Calculated properties

With MACE-MPA-0 (machine-learned potential), we obtain for Ge2 Pb1 (Imm2, No. 44) (remark: without LO-TO splitting) a highest Γ-point phonon frequency of 211 cm^-1.